Computed values

PET-OMat-S (machine-learned potential) run on RuNiGeSi(001) surface (P2₁), 13.9 Å thick finished: E_surf = 1.75 J/m^2
DFT-PBEsol run on LiMgAg2 (P4/mmm) finished: calculated VBM–CBM gap = 0.00 eV
DFT-PBE run on Ti₃Co₃Si₂Ge (P6̄) finished: density of states N(E) averaged over approximately EF ± 0.4 eV = 0.780 states/eV per atom, degree of spin polarisation around EF = 2.40 %, highest spin moment of any atom = 0.132 μB, mixing energy relative to TiCoGe and TiCoSi in the P6̄2m structure = -6.906 meV/atom
DFT-r2SCAN run on antifluorite Mg2Sn (Fm-3m), (111) surface, 3.9 Å film finished: ionisation energy = 3.80 eV